Calculated properties

When the Ti-Co-Cu compound Ti2CoCu in I4/mmm is calculated with LDA (remark: doubtful: it includes the strain energy of another functional's geometry), the heat of formation is -0.14 eV per atom. We ran PBEsol on LaRu2GeSi in I4mm and found that its heat of formation is -0.79 eV per atom. We ran RPA@r2SCAN on AgAlS2 (silver aluminium sulfide) in R3m and found that its heat of formation is -0.96 eV per atom. When Ti2ReGa2 in P4/mbm is calculated with PBEsol, the heat of formation is -0.41 eV per atom.